Simulation summary

Task: estimate the PBE0-D3(BJ) on r²SCAN+rVV10 geometries result for the reaction Al-N + HF → Al-F + H-N of one molecule with one Al-N bond in AlN (amorphous) (at one 2.09 Å bond chosen for a low-lying TS, where the attacked Al has 4 N neighbors and the leaving N has 4 Al, at 107°, 107° and 130° to the bond) (remark: a learned potential made the glass).
Answer: calculated supercell bandgap at the Γ point prior to insertion of the molecule 4.45 eV

Task: estimate the PBE0-D3(BJ) on r²SCAN+rVV10 geometries result for the reaction Si-CH3 + HCl → Si-Cl + CH4 of one molecule with one Si-CH3 bond in amorphous Si40C44H60 (SiC:H, [H] = 42 at.%) (at one 1.89 Å bond picked as typical, with the attacked Si bonded to 3 C and 1 Si, and the leaving C to 3 H and 1 Si at angles of 107°, 107° and 119° to the bond) (remark: the glass is a bond-switching model; the highest of 2 saddles).
Answer: calculated transition-state band gap at Γ 3.96 eV

Task: estimate the PBE0-D3(BJ) on r²SCAN+rVV10 geometries result for the reaction Ti-O + HF → Ti-F + H-O of one molecule with one Ti-O bond in TiO2 (amorphous) (one scissile bond of 1.88 Å selected for a low-lying transition state, with 6 O around the target Ti and 3 Ti around the leaving O, whose other bonds are at 94° and 131° to it) (remark: a learned potential made the glass; the attacked bond doesn't fully break; a higher saddle may lie on the way).
Answer: calculated transition-state band gap at Γ 4.96 eV

Q: What does PBE0-D3(BJ) on r²SCAN+rVV10 geometries give for the reaction Si-N + H2O → Si-OH + H-N of one molecule with one Si-N bond in a-SiBCN (8 at.% H, Si28B24N54C8H10 supercell) (at one 1.81 Å bond picked for a low product, with the attacked Si bonded to 4 N, and the leaving N to 2 B and 1 Si at angles of 98° and 110° to the bond) (remark: the glass is a bond-switching model; this glass's gap and easiest reactions may be those of defects; the molecule splits at another bond first)?
A: The calculated E_g (supercell, Γ, product state) is 4.30 eV.

Q: What does r²SCAN+rVV10 give for the reaction P=O + HF → P(F)-OH of one molecule with one P=O bond in BPSG with an atomic ratio B:P:Si = 3:2:14 (modeled as Si28B6P4O75) (at one 1.45 Å bond chosen for a low-energy saddle point, where the P under attack has 4 O neighbours and the O of the double bond has 1 P) (remark: the glass is a bond-switching model)?
A: The calculated supercell bandgap at the Γ point prior to insertion of the molecule is 5.78 eV, the calculated zone-centre energy gap of the cell before the neighbouring molecule reacts is 5.79 eV and the calculated E_g (supercell, Γ, product state) is 5.72 eV.

Task: estimate the r²SCAN+rVV10 result for the reaction Ca-O + H2O → Ca-OH + H-O of one molecule with one Ca-O bond in CaMgSi2O6 (amorphous) (at one 2.36 Å bond picked as typical, with the attacked Ca bonded to 6 O, and the leaving O to 1 Si, 1 Mg and 1 Ca at angles of 104° and 129° to the bond) (remark: a learned potential made the glass).
Answer: calculated supercell bandgap at the Γ point prior to insertion of the molecule 4.42 eV and calculated zone-centre energy gap of the cell before the neighbouring molecule reacts 4.53 eV

Task: estimate the PBE0-D3(BJ) on r²SCAN+rVV10 geometries result for the reaction Si-N + H2 → Si-H + H-N of one molecule with one Si-N bond in hydrogenated amorphous silicon nitride (SiN:H) with 20% H (modelled as Si44N62H26) (at one 1.8 Å bond picked as typical, with the attacked Si bonded to 4 N, and the leaving N to 3 Si at angles of 113° and 140° to the bond) (remark: the glass is a bond-switching model).
Answer: calculated supercell bandgap at the Γ point prior to insertion of the molecule 6.19 eV, calculated zone-centre energy gap of the cell before the neighbouring molecule reacts 6.20 eV, calculated transition-state band gap at Γ 5.73 eV and calculated E_g (supercell, Γ, product state) 6.07 eV

Task: estimate the r²SCAN+rVV10 result for the reaction Si-CH3 + NH3 → Si-NH2 + CH4 of one molecule with one Si-CH3 bond in organosilicate glass (SiCOH) with one methyl group to three Si (modelled as Si30C10O55H30) (at one 1.83 Å bond picked as typical, with the attacked Si bonded to 3 O and 1 C, and the leaving C to 3 H and 1 Si at angles of 109°, 111° and 112° to the bond) (remark: the glass is a bond-switching model).
Answer: calculated supercell bandgap at the Γ point prior to insertion of the molecule 6.16 eV, calculated zone-centre energy gap of the cell before the neighbouring molecule reacts 4.87 eV, calculated transition-state band gap at Γ 4.60 eV and calculated E_g (supercell, Γ, product state) 5.36 eV

Q: What does r²SCAN+rVV10 give for the reaction Zr-O + HCl → Zr-Cl + H-O of one molecule with one Zr-O bond in ZrO2 (amorphous) (for one representative 2.05 Å Zr–O bond, attacked Zr coordinated by 7 O, leaving O by 3 Zr, at 98° and 140° to the breaking bond) (remark: a learned potential made the glass)?
A: The calculated supercell bandgap at the Γ point prior to insertion of the molecule is 4.07 eV.

Q: What does PBE0-D3(BJ) on r²SCAN+rVV10 geometries give for the reaction Ge-O + H2O → Ge-OH + H-O of one molecule with one Ge-O bond in GeO2 (amorphous) (for one representative 1.76 Å Ge–O bond, attacked Ge coordinated by 4 O, leaving O by 2 Ge, Ge–O–Ge angle 126°) (remark: a learned potential made the glass)?
A: The calculated supercell bandgap at the Γ point prior to insertion of the molecule is 6.01 eV, the calculated zone-centre energy gap of the cell before the neighbouring molecule reacts is 5.65 eV and the calculated E_g (supercell, Γ, product state) is 5.66 eV.

Q: What does r²SCAN+rVV10 give for the reaction Si-OH + NH3 → Si-NH2 + H2O of one molecule with one Si-OH bond in non-crystalline SiO2 with 1 mol of OH per 6 mol of Si (simulation cell Si36O75H6) (at a 1.61 Å scissile bond chosen as representative, where the attacked silicon has 4 O ligands and the leaving oxygen binds 1 H and 1 Si at 123° to the bond) (remark: the glass is a bond-switching model)?
A: The calculated supercell bandgap at the Γ point prior to insertion of the molecule is 6.13 eV, the calculated zone-centre energy gap of the cell before the neighbouring molecule reacts is 5.14 eV, the calculated transition-state band gap at Γ is 5.05 eV and the calculated E_g (supercell, Γ, product state) is 4.72 eV.

Task: estimate the PBE0-D3(BJ) on r²SCAN+rVV10 geometries result for the reaction P=O + HF → P(F)-OH of one molecule with one P=O bond in P-doped silica glass (PSG, atomic P/Si = 1/8, Si32P4O74 supercell) (at one 1.46 Å bond picked as typical, with the attacked P bonded to 4 O, and the double bond's O to 1 P) (remark: the glass is a bond-switching model).
Answer: calculated supercell bandgap at the Γ point prior to insertion of the molecule 7.85 eV, calculated zone-centre energy gap of the cell before the neighbouring molecule reacts 7.86 eV, calculated transition-state band gap at Γ 7.87 eV and calculated E_g (supercell, Γ, product state) 7.84 eV

Task: estimate the PBE0-D3(BJ) on r²SCAN+rVV10 geometries result for the reaction Si-CH3 + HBr → Si-Br + CH4 of one molecule with one Si-CH3 bond in non-crystalline SiCN hydrogenated to 39 at.% H (cell formula Si36N22C28H54) (single typical site: bond length 1.87 Å, Si under attack with 1 H and 3 C neighbors, departing C with 3 H and 1 Si neighbors at 105°, 113° and 114° to the bond) (remark: the glass is a bond-switching model; a higher saddle may lie on the way).
Answer: calculated transition-state band gap at Γ 5.29 eV

Q: What does PBE0-D3(BJ) on r²SCAN+rVV10 geometries give for the reaction Al-O + H2 → Al-H + H-O of one molecule with one Al-O bond in Al2O3 (amorphous) (for cleavage of one 1.83 Å bond chosen for its low transition- and final-state energies, with attack on Al bound to 5 O and the leaving O bridging 3 Al at 118° and 148° to the cleaved bond) (remark: a learned potential made the glass)?
A: The calculated supercell bandgap at the Γ point prior to insertion of the molecule is 6.23 eV, the calculated zone-centre energy gap of the cell before the neighbouring molecule reacts is 6.34 eV, the calculated transition-state band gap at Γ is 6.31 eV and the calculated E_g (supercell, Γ, product state) is 5.69 eV.

Task: estimate the PBE0-D3(BJ) on r²SCAN+rVV10 geometries result for the reaction Ti-O + H2O → Ti-OH + H-O of one molecule with one Ti-O bond in SrTiO3 (amorphous) (at a representative 1.78 Å Ti–O bond, attacked Ti coordinated by 4 O, leaving O by 1 Ti and 3 Sr at 99°, 108° and 133° to the bond) (remark: a learned potential made the glass; the attacked bond doesn't fully break).
Answer: calculated transition-state band gap at Γ 5.33 eV and calculated E_g (supercell, Γ, product state) 5.13 eV

Q: What does PBE0-D3(BJ) on r²SCAN+rVV10 geometries give for the reaction Hf-N + H2O → Hf-OH + H-N of one molecule with one Hf-N bond in Hf2Si2O5N2 (amorphous) (a 2.08 Å bond chosen as representative, with 5 O and 2 N on the attacked Hf and 1 Si and 2 Hf on the leaving N, whose other bonds make 106° and 122° with it) (remark: a learned potential made the glass; the attacked bond doesn't fully break)?
A: The calculated transition-state band gap at Γ is 4.96 eV and the calculated E_g (supercell, Γ, product state) is 5.05 eV.

Task: estimate the PBE0-D3(BJ) on r²SCAN+rVV10 geometries result for the reaction Si-N + H2 → Si-H + H-N of one molecule with one Si-N bond in amorphous Si2N2O (at one 1.73 Å bond picked as typical, with the attacked Si bonded to 1 O and 3 N, and the leaving N to 3 Si at angles of 86° and 119° to the bond) (remark: a learned potential made the glass; the attacked bond doesn't fully break).
Answer: calculated E_g (supercell, Γ, product state) 5.78 eV

Task: estimate the r²SCAN+rVV10 result for the reaction Si-O + HF → Si-F + H-O of one molecule with one Si-O bond in organosilicate glass (SiCOH) with CH3/Si = 1 (Si22C22O33H66 model) (one representative site, d(Si–O) = 1.62 Å, ∠Si–O–Si = 150°, attacked Si bound to 3 O + 1 C, leaving O to 2 Si) (remark: the glass is a bond-switching model).
Answer: calculated supercell bandgap at the Γ point prior to insertion of the molecule 5.89 eV, calculated zone-centre energy gap of the cell before the neighbouring molecule reacts 5.95 eV, calculated transition-state band gap at Γ 5.93 eV and calculated E_g (supercell, Γ, product state) 5.83 eV

Task: estimate the PBE0-D3(BJ) on r²SCAN+rVV10 geometries result for the reaction Si-O + HCl → Si-Cl + H-O of one molecule with one Si-O bond in H-free a-SiO_xC_y with 9 at.% C (cell composition Si42C10O64) (for one representative 1.63 Å Si–O bond, attacked Si coordinated by 4 O, leaving O by 2 Si, Si–O–Si angle 134°) (remark: the glass is a bond-switching model).
Answer: calculated supercell bandgap at the Γ point prior to insertion of the molecule 7.16 eV and calculated zone-centre energy gap of the cell before the neighbouring molecule reacts 7.20 eV

Q: What does PBE0-D3(BJ) on r²SCAN+rVV10 geometries give for the reaction Si-O + HF → Si-F + H-O of one molecule with one Si-O bond in amorphous SiO2 (at one 1.63 Å bond picked as typical, with the attacked Si bonded to 4 O, and the leaving O to 2 Si at an angle of 126° to the bond) (remark: a learned potential made the glass)?
A: The calculated supercell bandgap at the Γ point prior to insertion of the molecule is 8.25 eV, the calculated zone-centre energy gap of the cell before the neighbouring molecule reacts is 8.22 eV and the calculated E_g (supercell, Γ, product state) is 8.14 eV.

Q: What does PBE0-D3(BJ) on r²SCAN+rVV10 geometries give for the reaction Si-O + NH3 → Si-NH2 + H-O of one molecule with one Si-O bond in low-k organosilicate glass (SiCOH) with a 2:3 CH3:Si ratio (Si27C18O45H54 supercell) (at one 1.63 Å bond selected for a low product energy, attacked Si coordinated by 3 O and 1 C, leaving O by 2 Si, Si–O–Si angle 138°) (remark: the glass is a bond-switching model)?
A: The calculated supercell bandgap at the Γ point prior to insertion of the molecule is 7.97 eV, the calculated zone-centre energy gap of the cell before the neighbouring molecule reacts is 7.00 eV, the calculated transition-state band gap at Γ is 6.76 eV and the calculated E_g (supercell, Γ, product state) is 7.28 eV.

Q: What does PBE0-D3(BJ) on r²SCAN+rVV10 geometries give for the reaction Si-H + NH3 → Si-NH2 + H2 of one molecule with one Si-H bond in non-crystalline SiCN hydrogenated to 21 at.% H (cell formula Si46N32C26H28) (reaction at Si having 1 Si–H, 1 Si–N and 2 Si–C bonds, cleaving a representative 1.48 Å bond to H that is coordinated to 1 Si) (remark: the glass is a bond-switching model; this glass's gap and easiest reactions may be those of defects)?
A: The calculated supercell bandgap at the Γ point prior to insertion of the molecule is 4.65 eV, the calculated zone-centre energy gap of the cell before the neighbouring molecule reacts is 4.65 eV, the calculated transition-state band gap at Γ is 4.68 eV and the calculated E_g (supercell, Γ, product state) is 4.64 eV.

Task: estimate the PBE0-D3(BJ) on r²SCAN+rVV10 geometries result for the reaction Si-N + HF → Si-F + H-N of one molecule with one Si-N bond in Si4O5N2 (amorphous) (one bond chosen for a low TS, 1.62 Å long, coordination 3 N + 1 O at the attacked Si and 2 Si at the leaving N, angle at that N 142°) (remark: a learned potential made the glass; the attacked bond doesn't fully break).
Answer: calculated E_g (supercell, Γ, product state) 6.44 eV

Q: What does PBE0-D3(BJ) on r²SCAN+rVV10 geometries give for the reaction Y-O + H2O → Y-OH + H-O of one molecule with one Y-O bond in Y2Si2O7 (amorphous) (for one 2.37 Å bond chosen as representative, with 7 O around the Y under attack and 1 Si plus 2 Y around the leaving O, at 87° and 129° to the bond) (remark: a learned potential made the glass)?
A: The calculated supercell bandgap at the Γ point prior to insertion of the molecule is 6.63 eV and the calculated zone-centre energy gap of the cell before the neighbouring molecule reacts is 6.70 eV.

Task: estimate the PBE0-D3(BJ) on r²SCAN+rVV10 geometries result for the reaction Hf-O + H2 → Hf-H + H-O of one molecule with one Hf-O bond in HfO2 (amorphous) (at one Hf–O–Hf linkage of 140°, 1.91 Å breaking bond selected for a low-energy final state, target Hf bonded to 6 O, leaving O to 2 Hf) (remark: a learned potential made the glass).
Answer: calculated supercell bandgap at the Γ point prior to insertion of the molecule 6.33 eV and calculated zone-centre energy gap of the cell before the neighbouring molecule reacts 6.31 eV

Task: estimate the PBE0-D3(BJ) on r²SCAN+rVV10 geometries result for the reaction Al-O + NH3 → Al-NH2 + H-O of one molecule with one Al-O bond in Zr2Al2O7 (amorphous) (at one typical 1.96 Å bond of the attacked AlO5 unit, leaving O shared by 1 Al and 2 Zr, its other bonds at 102° and 139° to this one) (remark: a learned potential made the glass; the attacked bond doesn't fully break).
Answer: calculated transition-state band gap at Γ 5.38 eV and calculated E_g (supercell, Γ, product state) 5.14 eV

Q: What does PBE0-D3(BJ) on r²SCAN+rVV10 geometries give for the reaction Hf-O + H2O → Hf-OH + H-O of one molecule with one Hf-O bond in HfSiO4 (amorphous) (at one Hf–O–Hf linkage of 149°, 1.87 Å breaking bond selected for a low-energy final state, target Hf bonded to 6 O, leaving O to 2 Hf) (remark: a learned potential made the glass; the molecule splits at another bond first; the attacked bond doesn't fully break)?
A: The calculated E_g (supercell, Γ, product state) is 6.67 eV.

Q: What does PBE0-D3(BJ) on r²SCAN+rVV10 geometries give for the reaction S-S + HF → S-F + H-S of one molecule with one S-S bond in GeS2 (amorphous) (at one 2.05 Å bond picked as typical, with the attacked S bonded to 1 S and 1 Ge, and the leaving S to 2 S at an angle of 107° to the bond) (remark: a learned potential made the glass)?
A: The calculated supercell bandgap at the Γ point prior to insertion of the molecule is 3.29 eV, the calculated zone-centre energy gap of the cell before the neighbouring molecule reacts is 3.27 eV and the calculated E_g (supercell, Γ, product state) is 3.29 eV.

Task: estimate the PBE0-D3(BJ) on r²SCAN+rVV10 geometries result for the reaction Si-N + HF → Si-F + H-N of one molecule with one Si-N bond in amorphous SiOCN with 11% H (modelled as Si40O40N18C10H14) (at one 1.77 Å bond picked as typical, with the attacked Si bonded to 1 O, 2 N and 1 C, and the leaving N to 3 Si at angles of 107° and 122° to the bond) (remark: the glass is a bond-switching model).
Answer: calculated supercell bandgap at the Γ point prior to insertion of the molecule 6.46 eV

Task: estimate the PBE0-D3(BJ) on r²SCAN+rVV10 geometries result for the reaction Si-O + NH3 → Si-NH2 + H-O of one molecule with one Si-O bond in Al2SiO5 (amorphous) (at one typical 1.66 Å bond of the attacked SiO4 unit, leaving O shared by 1 Si and 2 Al, its other bonds at 106° and 116° to this one) (remark: a learned potential made the glass; the attacked bond doesn't fully break).
Answer: calculated transition-state band gap at Γ 6.32 eV and calculated E_g (supercell, Γ, product state) 6.49 eV

Task: estimate the r²SCAN+rVV10 result for the reaction La-O + HF → La-F + H-O of one molecule with one La-O bond in amorphous La2O3 (at one 2.48 Å bond picked as typical, with the attacked La bonded to 7 O, and the leaving O to 4 La at angles of 93°, 98° and 103° to the bond) (remark: a learned potential made the glass; the molecule falls apart with no barrier; the attacked bond doesn't fully break).
Answer: calculated E_g (supercell, Γ, product state) 3.91 eV

Task: estimate the PBE0-D3(BJ) on r²SCAN+rVV10 geometries result for the reaction Si-N + NH3 → Si-NH2 + H-N of one molecule with one Si-N bond in amorphous Si3N4 (at one 1.74 Å bond picked as typical, with the attacked Si bonded to 4 N, and the leaving N to 3 Si at angles of 118° and 124° to the bond) (remark: a learned potential made the glass).
Answer: calculated supercell bandgap at the Γ point prior to insertion of the molecule 5.17 eV and calculated zone-centre energy gap of the cell before the neighbouring molecule reacts 5.08 eV